First-principles data

KPdS₂O₈ (C2/m) / r2SCAN / V/N 14 Å^3/atom
Sc3ZrSn2 (Cmmm) / r2SCAN / unscreened plasma energy of the conduction electrons 2.63 eV / unscreened plasma energy (minimum over polarisation directions) 1.99 eV / first (lowest) plasmon energy 14.64 eV / αs (opaque sample) 48 % / visible light transmittance of a 10 nm film 29 % / hyperbolic bandwidth 0.00 eV
NbTa₁₅ (Cmmm) / r2SCAN / unscreened plasma energy of the conduction electrons 7.77 eV / unscreened plasma energy (minimum over polarisation directions) 7.33 eV / first (lowest) plasmon energy 21.74 eV / localised surface plasmon Q factor (−ε1/ε2) for 633 nm light 0.69 / αs (opaque sample) 32 % / visible light transmittance of a 10 nm film 46 %
y-Y₂Si₂O₇ / r2SCAN / stiffness coefficient c46 -15.6 GPa
ZnCu₂Sr (R3m) / r2SCAN / ε2 at 3 eV excluding the intraband (Drude) term 4.2 / ε2 at 5 eV excluding the intraband (Drude) term 3.4
CoMnHf (Imma) / r2SCAN / distance between nearest cobalt atoms 2.48 Å / shortest Mn–Co bond length 2.48 Å / shortest Hf–Co bond length 2.83 Å
PdNiBaSb₂ (I4̄m2) / r2SCAN / Fermi-level density of states g(EF) in the presence of SOC 0.47 per eV per atom
HfTi2Zn3 (P-3m1) / r2SCAN / V/N 16 Å^3/atom
sillenite GaBi₁₂O₂₀ / r2SCAN / mean atoms-in-molecules (AIM) charge on Bi 1.90 e / mean atoms-in-molecules (AIM) charge on Ga 1.87 e / mean atoms-in-molecules (AIM) charge on O -1.24 e
Al₃V₂Ti₂ (Cmmm) / r2SCAN / mean atoms-in-molecules (AIM) charge on Ti 0.77 e / mean atoms-in-molecules (AIM) charge on V -0.08 e / mean atoms-in-molecules (AIM) charge on Al -0.46 e
DyNiAl2 (Cmcm) / r2SCAN / V/N 18 Å^3/atom
TlCuCrCl6 (C2) / r²SCAN+U+rVV10 / electron effective mass along b 14 m₀ / electron effective mass in a direction tilted 2 degrees from the c axis 36 m₀
Sr3Ga2SnSi (Imm2) / r2SCAN / Drude plasma frequency 2.46 eV / rms electron group velocity at EF 4.80 ×10⁵ m/s / resistivity–mean free path product (ρλ) 41.3 ×10⁻¹⁶ Ω m² / lowest plasma frequency ωp 1.11 eV / maximum plasma energy ħω_p 3.13 eV / resistivity × MFP along the best axis 24.6 ×10⁻¹⁶ Ω m²
VW2Cr (Fm-3m) / r2SCAN / V/N 14 Å^3/atom
Mg₂Ca₇Sr₂ (C2/m) / r2SCAN / unsigned quadrupole coupling constant (QCC) of Mg 1.19 MHz / highest ν_NQR(Mg) 0.341 MHz
Al₃Pt₂Sr (C2/m) / r2SCAN / mean atoms-in-molecules (AIM) charge on Sr 1.39 e / mean atoms-in-molecules (AIM) charge on Pt -3.19 e / mean atoms-in-molecules (AIM) charge on Al 1.66 e
InTeSe (P2₁/c) / r²SCAN+rVV10 / conduction-band mass along the layers 0.33 m₀ / electron effective mass mn* (density of states) 0.73 m₀ / CB effective density of states at 300 K 1.6e+19 cm^-3 / E_CB2 − E_CB1 0.00 eV / effective mass of holes 0.47 m₀ / intralayer hole effective mass 0.40 m₀
UCe₃N₆ (R3̄) / r²SCAN shifted to the HSE06 gap / theoretical E_onset − Eg 0.04 eV / energy at which direct absorption first reaches 10 per micrometre 2.60 eV / direct absorption coefficient at 589 nm 0.00 per μm / η_max of an ideal 0.5 μm thick solar cell (direct transitions only) 12.0 %
VScSr₂O₆ (Fm3̄m) / r2SCAN / main component Vzz of the EFG tensor at Sr 0.00 ×10²¹ V/m² / main component Vzz of the EFG tensor at Sc 0.00 ×10²¹ V/m² / main component Vzz of the EFG tensor at V 0.00 ×10²¹ V/m² / main component Vzz of the EFG tensor at O 1.64 ×10²¹ V/m² / asymmetry parameter of the electric field gradient at O 0.00 / unsigned quadrupole coupling constant (QCC) of O 1.02 MHz
Al₄Pd₂Y (Pnma) / r2SCAN / real part of the dielectric constant at a wavelength of 633 nm -3.9 / ε″(633 nm) 14
GaZn₈Au₆ (R3̄) / r2SCAN / theoretical electronic band gap 0.0 eV
Na3Li(CO3)2 (C2/m) / r2SCAN / electron effective mass mn* (density of states) 0.67 m₀ / CB effective density of states at 300 K 1.4e+19 cm^-3 / E_CB2 − E_CB1 0.81 eV / effective mass of holes 3.3 m₀ / mh* (DOS) 5.4 m₀ / NV (300 K) 3.1e+20 cm^-3
Ni₂Mg₃La₄ (P2/m) / r2SCAN (remark: metallic, and in good metals electrons carry most of the heat) / bulk/shear modulus ratio 2.70 / longitudinal speed of sound 3.30 km s⁻¹ / sound velocity vT (shear mode) 1.64 km s⁻¹ / average speed of sound 1.84 km s⁻¹ / Debye temperature θD 183 K / minimum lattice thermal conductivity 0.41 W/(m K)
Cu₂TlKBr₄ (I222) / r²SCAN + spin-orbit coupling / spin splitting ΔEVB 0.00 meV / valence-band spin-splitting constant 0.05 eV Å / conduction-band spin splitting Δc 240 meV / k-linear conduction-band spin-splitting coefficient 1.3 eV Å
SrWON2 (Pca21) / r²SCAN shifted to the HSE06 gap / long-wavelength index of refraction 2.72 / high-frequency dielectric constant ε∞ 7.42 / n at 589 nm 3.08 / static electronic birefringence 0.178 / birefringence at 589 nm 0.636 / energy at which direct absorption first reaches 1 per micrometre 2.30 eV
Ir₃MgSi₇ (R3̄c) / r2SCAN / unscreened plasma energy of the conduction electrons 2.80 eV / first (lowest) plasmon energy 21.59 eV / αs (opaque sample) 57 % / visible light transmittance of a 10 nm film 29 % / hyperbolic bandwidth 0.00 eV / mean imaginary part of the interband dielectric function from 800 to 2500 nm 10
Sc₂SrTe₄ (Pnma) / r²SCAN+rVV10 / main component Vzz of the EFG tensor at Sr 0.43 ×10²¹ V/m² / asymmetry parameter of the electric field gradient at Sr 0.91 / unsigned quadrupole coupling constant (QCC) of Sr 3.17 MHz / highest ν_NQR(Sr) 0.490 MHz
ZnRhNiGe (I4̄m2) / r2SCAN / main component Vzz of the EFG tensor at Ni 2.05 ×10²¹ V/m² / asymmetry parameter of the electric field gradient at Ni 0.00 / unsigned quadrupole coupling constant (QCC) of Ni 8.02 MHz / highest ν_NQR(Ni) 4.01 MHz / main component Vzz of the EFG tensor at Rh 3.63 ×10²¹ V/m² / asymmetry parameter of the electric field gradient at Rh 0.00
Ta₃BiO₉ (P2₁/m) / r2SCAN / stiffness coefficient c44 58.1 GPa / stiffness coefficient c55 106 GPa / stiffness coefficient c66 75.5 GPa / stiffness coefficient c15 5.1 GPa / stiffness coefficient c25 21.4 GPa / stiffness coefficient c35 9.9 GPa
Sn₂PtIr (Pmma) / r2SCAN / Drude plasma frequency 6.16 eV / rms electron group velocity at EF 8.75 ×10⁵ m/s / resistivity–mean free path product (ρλ) 11.9 ×10⁻¹⁶ Ω m² / lowest plasma frequency ωp 5.08 eV / maximum plasma energy ħω_p 6.68 eV / resistivity × MFP along the best axis 9.92 ×10⁻¹⁶ Ω m²
FeEu₃O₆ (Cmc2₁) / r²SCAN+U shifted to the HSE06 gap / refractive index na at 589 nm 2.16 / nb(589 nm) 2.10 / index of refraction along c at a wavelength of 589 nm 2.19
Ru₄Ti₃Hf (Pmmm) / r2SCAN / shear modulus 114 GPa / Young's modulus (Y) 292 GPa / Poisson's ratio (μ) 0.28 / volumetric mass density 10 g/cc / bulk modulus under hydrostatic loading 222 GPa / universal elastic anisotropy index 0.36